{"formula": "NbSi2Ti", "sg": "No. 65", "case": "biaxially strained by +2.4% in the (001) plane", "xc": "DFT (PBEsol)", "lowest zone-center optical phonon frequency (negative if imaginary) [cm⁻¹]": 69.01}
{"formula": "Pt2Si", "sg": "P63/mmc", "case": "at 6 GPa", "xc": "SCAN", "density of electronic states g(E) within roughly 0.2 eV on either side of the Fermi level [states/eV per atom]": 0.354}
{"formula": "Ga4P3As", "sg": "P-4m2", "case": "-2.4% biaxial strain in the (001) plane", "xc": "DFT (PBEsol)", "lowest zone-center optical phonon frequency (negative if imaginary) [cm⁻¹]": 69.24}
{"formula": "ClCoN2Zr", "sg": "No. 22", "case": "under biaxial strain of +3.6% in the (001) plane, other dimensions fixed", "xc": "MACE-MPA-0 (machine-learned potential)", "remark": "doubtful: it relaxed to a cell whose proportions differ from the given one's by over 8%", "E(ε) − E(0) [meV atom⁻¹]": 23.21, "avg. in-plane stress (+ = tension) [GPa]": 6.064}
{"formula": "CdPbSSe", "sg": "No. 160", "xc": "DFT (PBEsol)", "lowest zone-center optical phonon frequency (negative if imaginary) [cm⁻¹]": 64.75}
{"formula": "CuGaO2", "sg": "No. 36", "xc": "DFT (LDA)", "remark": "doubtful", "density of electronic states g(E) within roughly 0.2 eV on either side of the Fermi level [states/eV per atom]": 0.167}
{"formula": "InAlP2", "sg": "P3m1", "xc": "DFT (PBEsol)", "a [Å]": 4.009, "lattice parameter c [Å]": 19.68, "density [g cm⁻³]": 3.705, "average nearest-neighbour interatomic distance [Å]": 2.427, "shortest center-to-vertex distance in the In coordination polyhedron [Å]": 2.496, "maximum first-shell In–neighbour separation r_max [Å]": 2.546}
{"formula": "Ru2Br3I3", "sg": "Amm2", "case": "+0.8% biaxial strain in the (100) plane", "xc": "DFT (PBE)", "calculated electronic band gap [eV]": 0.00}